Calculated properties

Experimentally, bulk GeO2 (hexagonal, quartz type, P3121) has a band gap of 6.6 eV. At the HSE06@PBE level, a (0001) slab of alpha-quartz germania (P3₂21) (7.6 Å thin film) shows a calculated band gap of 4.55 eV.

At the GGA-PBEsol level, tetragonal Si₅GeC₂ (I4̄2m) shows a volume of 14.8 Å³/atom.

According to HSE06@PBE, a (010) slab of monoclinic InAlGa₂P₄ (Cm) (9.9 Å thin film) has an ionization energy of 5.88 eV.

At the GGA-PBE level, a (110) thin film of GaBi (gallium bismuthide) (ca. 13 Å thick, outermost bismuth exchanged for antimony) shows an electron affinity of 4.07 eV.

At the PBE+D3(BJ) level, trigonal ReW₃S₆Se₂ (P3m1) (remark: doubtful: the average over energy may be far from the value at the Fermi level itself, and can even change the other way) shows a density of states within about 0.4 eV of the Fermi level of 0.241 states/eV per atom.

According to GGA-PBE, trigonal CdCu₃S₄ (P3m1) has a density of states within about 0.4 eV of the Fermi level of 0.655 states/eV per atom.

At the DFT-LDA level, a 2D form of hexagonal BN (boron nitride) (P6̄m2) (N = 2 layers) shows a mean electron effective mass of 0.50 m_e.

At the GGA-PBE level, orthorhombic SiSn (Pmm2) shows a formation energy of 0.16 eV/atom.